How well do first-principles methods describe Mg3Ag (P63/mmc)?

Lattice constant c
- calculated, DFT (PBE): 4.919 Å
- calculated, DFT (PBEsol): 4.827 Å
- measured: 7.79 Å

Lattice constant a
- calculated, DFT (PBE): 6.156 Å
- calculated, DFT (PBEsol): 6.081 Å
- measured: 4.88 Å